First-principles data

Crystal; Space group; Case; Method; Remark; Result
Ni2Al3; P-3m1; Ni on Al's site paired with one Al vacancy; PBEsol; "the same calculation in r2SCAN missed its lab check on diffusion in compounds; its lowest form is Ni vacancy plus 2 × Ni on Al's site"; effective defect formation energy in the stoichiometric compound at 300 °C 5.02 eV
Si atom adsorbed on the Si-terminated (110) surface of Pt2Si (space group I4/mmm); -; without reconstruction, thermodynamically most stable termination; RPBE; not checked against measurements; effective formation energy at 300 °C relative to the stoichiometric bulk crystal 1.59 eV
niobium trialuminide (Al3Nb); No. 139; niobium vacancy, D0_22 structure; RPBE; the same calculation in r2SCAN missed its lab check on diffusion in compounds; effective defect formation energy in the stoichiometric compound at 300 °C 1.62 eV
adsorbed Al atom on the mixed Al–Lu termination of L1_2-ordered Al3Lu(111); -; without surface reconstruction; r²SCAN; "not checked against measurements; this ideal face wouldn't be stable in equilibrium"; effective formation energy at 300 °C relative to the stoichiometric bulk crystal -0.16 eV
rhodium aluminide (RhAl); No. 221; V_Rh-V_Al divacancy; r²SCAN; this method missed its lab check on diffusion in compounds; effective defect formation energy in the stoichiometric compound at 300 °C 1.90 eV
AlAu; No. 11; aluminum self-interstitial, β = 92°; r²SCAN; not checked against measurements; effective defect formation energy in the stoichiometric compound at 300 °C 1.96 eV
AlMo3; No. 223; Mo_Al-V_Al pair; r²SCAN; this method missed its lab check on diffusion in compounds; effective defect formation energy in the stoichiometric compound at 300 °C 4.43 eV
the Si vacancy on Ni/Si-terminated δ-Ni2Si(001); -; ideal cut, lowest-energy termination; r²SCAN; "not checked against measurements; its lowest form is Si vacancy plus Ni vacancy plus Ni adatom; a lower form of the defect may exist; may not be converged with the cell's size; this ideal face wouldn't be stable in equilibrium"; effective formation energy at 300 °C relative to the stoichiometric bulk crystal -0.09 eV
LiAl3; No. 221; aluminum vacancy; PBEsol; "the same calculation in r2SCAN missed its lab check on diffusion in compounds; its lowest form is Li vacancy plus Li on Al's site"; effective defect formation energy in the stoichiometric compound at 300 °C 0.92 eV
Al2Y; Fd-3m; Y on Al's site paired with one Al vacancy; r²SCAN; this method missed its lab check on diffusion in compounds; effective defect formation energy in the stoichiometric compound at 300 °C 3.28 eV
the Lu adatom on Al-terminated C15 Al2Lu(111); -; ideal cut, lowest-energy termination; PBEsol; not checked against measurements; effective formation energy at 300 °C relative to the stoichiometric bulk crystal 0.44 eV
dizirconium silicide (Zr2Si); No. 140; silicon vacancy; r²SCAN; this method missed its lab check on diffusion in compounds; effective defect formation energy in the stoichiometric compound at 300 °C 2.51 eV
Al vacancy on Al-terminated D023 Al3Zr(112); -; without reconstruction, thermodynamically most stable termination; RPBE; not checked against measurements; effective formation energy at 300 °C relative to the stoichiometric bulk crystal 1.17 eV
pentatitanium trisilicide (Ti5Si3); No. 193; titanium self-interstitial; r²SCAN; "not checked against measurements; its lowest form is Ti on Si's site plus Si interstitial; uses lower magnetic states in which it wasn't relaxed"; "effective defect formation energy in the stoichiometric compound at 300 °C 2.74 eV; E_bind for Ti on Si's site and Si interstitial (energy released on pairing) 0.47 eV"
Mo3Al8; No. 12; molybdenum vacancy, β = 101°; RPBE; "the same calculation in r2SCAN missed its lab check on diffusion in compounds; uses lower magnetic states in which it wasn't relaxed"; effective defect formation energy in the stoichiometric compound at 300 °C 1.58 eV
VSi2; P6222; interstitial Si; RPBE; not checked against measurements; effective defect formation energy in the stoichiometric compound at 300 °C 4.33 eV
Pd adatom on Pd2Si(10-11) (Fe2P prototype, Pd-terminated); -; without reconstruction, thermodynamically most stable termination; PBEsol; "not checked against measurements; the crystal distorts easily, so it may depend on the cell"; effective formation energy at 300 °C relative to the stoichiometric bulk crystal 0.13 eV
PtAl; P213; Pt vacancy; RPBE; the same calculation in r2SCAN missed its lab check on diffusion in compounds; effective defect formation energy in the stoichiometric compound at 300 °C 1.41 eV
Al vacancy on Al/Cu-terminated D513 Cu2Al3(10-10); -; without reconstruction, thermodynamically most stable termination; PBEsol; "not checked against measurements; its lowest form is Cu vacancy plus Cu on Al's site; a lower form of the defect may exist; this ideal face wouldn't be stable in equilibrium"; effective formation energy at 300 °C relative to the stoichiometric bulk crystal 0.34 eV
the Ca adatom on Ca-terminated C15 Al2Ca(111); -; top atoms shifted to the lowest form found in the cut's own cell; r²SCAN; "not checked against measurements; uses lower magnetic states in which it wasn't relaxed; this form of the face wouldn't be stable in equilibrium"; effective formation energy at 300 °C relative to the stoichiometric bulk crystal 1.32 eV
Ni5Al3; Cmmm; interstitial Ni, with the a axis shorter than b; PBEsol; not checked against measurements; effective defect formation energy in the stoichiometric compound at 300 °C 3.69 eV
Al atom adsorbed on the Al-terminated (110) surface of CuAl (space group C2/m); -; ideally cut from the bulk at the most stable terminating plane, unit-cell β of 125°; r²SCAN; "not checked against measurements; this ideal face wouldn't be stable in equilibrium"; effective formation energy at 300 °C relative to the stoichiometric bulk crystal -0.09 eV
adatom of titanium on the C54 TiSi2(111) surface that ends in a plane of silicon; -; ideal cut, with a the shortest axis and c the longest; PBEsol; "not checked against measurements; uses lower magnetic states in which it wasn't relaxed; another, rearranged cut of this plane is lower"; effective formation energy at 300 °C relative to the stoichiometric bulk crystal 1.34 eV
purple plague (AuAl2); No. 225; gold self-interstitial; r²SCAN; not checked against measurements; effective defect formation energy in the stoichiometric compound at 300 °C 1.48 eV
platinum dialuminide (PtAl2); No. 225; platinum vacancy; r²SCAN; this method missed its lab check on diffusion in compounds; effective defect formation energy in the stoichiometric compound at 300 °C 1.80 eV
Al2Sc; Fd-3m; Al vacancy; PBEsol; the same calculation in r2SCAN missed its lab check on diffusion in compounds; effective defect formation energy in the stoichiometric compound at 300 °C 1.51 eV
adatom of tantalum on the C40 TaSi2(10-11) surface whose outermost layer is silicon; -; lowest-energy surface reconstruction found within the (1×1) cell; PBEsol; "not checked against measurements; its lowest form is Ta on Si's site plus Si adatom"; effective formation energy at 300 °C relative to the stoichiometric bulk crystal 1.41 eV
aluminum vacancy on the Al/Sc-terminated (100) surface of Cu3Au-type Al3Sc; -; without reconstruction, thermodynamically most stable termination; RPBE; "not checked against measurements; uses lower magnetic states in which it wasn't relaxed"; effective formation energy at 300 °C relative to the stoichiometric bulk crystal 1.00 eV
the Mo adatom on Mo/Si-terminated A15 Mo3Si(211); -; ideal cut, lowest-energy termination; PBEsol; "not checked against measurements; this ideal face wouldn't be stable in equilibrium"; effective formation energy at 300 °C relative to the stoichiometric bulk crystal 0.81 eV
CuAl2; I4/mcm; Al on Cu's site paired with one Cu vacancy; r²SCAN; this method missed its lab check on diffusion in compounds; effective defect formation energy in the stoichiometric compound at 300 °C 1.45 eV
Si-site vacancy at the Si-terminated surface of the FeB-type TiSi(100) slab; -; without reconstruction, thermodynamically most stable termination; PBEsol; "not checked against measurements; its lowest form is 2 × Si vacancy plus Si adatom; uses lower magnetic states in which it wasn't relaxed; this ideal face wouldn't be stable in equilibrium"; effective formation energy at 300 °C relative to the stoichiometric bulk crystal -0.02 eV
V_Si at the Ni/Si-terminated L1_2 Ni3Si(111) surface; -; without surface reconstruction; PBEsol; "not checked against measurements; its lowest form is Ni vacancy plus Ni on Si's site"; effective formation energy at 300 °C relative to the stoichiometric bulk crystal 1.75 eV